Simulation summary

Calculations on Si$_{2}$P$_{2}$O (Cmc2$_{1}$, no. 36) with PBE yield a lattice constant a of 10.11 Å, a lattice constant b of 6.367 Å, a lattice constant c of 5.912 Å, a density of 2.342 g/cm³, a mean distance to the nearest neighbour of 1.904 Å and a shortest distance from O to its first shell of neighbours of 1.684 Å.
With PBE, we obtain for Bi$_{2}$YAlO$_{6}$ (P4/mmm, no. 123) (at the lattice parameters of Bi$_{2}$ScAlO$_{6}$) a theoretical band gap of 0.00 eV.
With PBEsol, we obtain for InSb a mean distance to the nearest neighbour of 2.813 Å, a lattice constant a of 6.496 Å and a mean distance from the In site to its 4 nearest neighbours of 2.813 Å. Experiment gives it a = 6.479 Å (zincblende).
Calculations on InGaO3 (R3c) with PBE yield a hole mass (harmonic mean over directions) of 1.570 m_e.
With r2SCAN, we obtain for In$_{2}$GaAs$_{2}$Sb (Cm, no. 8) (biaxially strained by +0.8% in the (100) plane) a longest distance from As to its first shell of neighbours of 2.665 Å and a strain normal to the (100) plane of -0.475 %.
Calculations on GeSi$_{3}$ (R3m, no. 160) with GFN1-xTB (tight binding) yield a volume of 22.5 Å³/atom.
Calculations on high quartz (SiO$_{2}$) (biaxially strained by +2% in the (0001) plane) with GLLB-SC yield a theoretical band gap of 9.47 eV. Experiment gives unstrained SiO2 (amorphous, fused silica) a band gap of 8.7 eV.
Calculations on Cr$_{3}$FeAs$_{4}$ (P2/m, no. 10) with PBEsol yield a density of states within about 0.2 eV of the Fermi level of 0.683 states/eV per atom, a spin polarisation near the Fermi level of 6.49 % and a largest spin moment on one atom of 2.406 μB.
Calculations on CsCl-type HgMn with PBEsol yield a density of states within about 0.4 eV of the Fermi level of 0.586 states/eV per atom and a largest spin moment on one atom of 3.550 μB. Experimentally, HgMn (Pm-3m) has an ordered moment of 3.7 μB (powder, for Mn, neutron diffraction).
Calculations on TiZr$_{2}$S$_{3}$Se$_{3}$ (P3m1, no. 156) with rev-vdW-DF2 yield a volume of 22.6 Å³/atom.
Calculations on rutile NbO$_{2}$ (P4$_{2}$/mnm, no. 136) with vdW-DF2 yield a density of states within about 0.2 eV of the Fermi level of 0.618 states/eV per atom.
With r2SCAN, we obtain for chalcopyrite CuBSe2 (I-42d) a volume of 16.9 Å³/atom.
With HSE06, we obtain for an ultrathin sheet of Hf$_{4}$N$_{4}$Cl$_{3}$Br a theoretical smallest direct gap of 3.260 eV.
Calculations on Si$_{2}$GeO$_{6}$ (C222, no. 21) (biaxially strained by -1.2% in the (100) plane) with PBEsol yield a volume of 14.7 Å³/atom.
With MACE-MPA-0 (machine-learned potential), we obtain for PbZrO3 (Pm-3m) (on the lattice of PbTiO3) (remark: without LO-TO splitting) a highest zone-center phonon frequency of 788 cm-1.
Calculations on Dy$_{4}$FeCd (F$\bar{4}$3m, no. 216) with PBE yield a formation energy of -0.14 eV/atom.
Calculations on an ultrathin sheet of InGaSeTe with SCAN (remark: doubtful) yield an electron affinity of 4.37 eV.
With PBE+U, we obtain for CaV$_{2}$Si$_{2}$O$_{8}$ (P$\bar{3}$c1, no. 165) a largest spin moment on one atom of 1.880 μB.
With r2SCAN, we obtain for a sheet of In2SbCl (remark: doubtful) an electron affinity of 3.96 eV.
With PBEsol, we obtain for SrCaHfIrO$_{6}$ (I$\bar{4}$, no. 82) (uniaxially strained by +0.75% along [100]) a volume of 12.5 Å³/atom.
With GLLB-SC, we obtain for AlPO4 (I-4) (+1.2% uniaxial strain along [110]) a theoretical smallest direct gap of 10.25 eV.
With GFN1-xTB (tight binding), we obtain for SnGe$_{2}$ (P3m1, no. 156) a volume of 27.1 Å³/atom.
Calculations on GaAlPSb (R3m) with PBEsol yield an elastic constant C13 of 33.34 GPa, an elastic constant C33 of 133.8 GPa and an elastic constant C44 of 31.92 GPa.
With HSE06@PBE, we obtain for GaAl$_{3}$PAs$_{3}$ (Pm, no. 6) a theoretical smallest direct gap of 2.030 eV.